Crystal  Space group  Functional  Remark  Theoretical minimum direct energy gap [eV]
cubic Cs2NaPrI6  Fm-3m  HSE  4f levels left out  4.03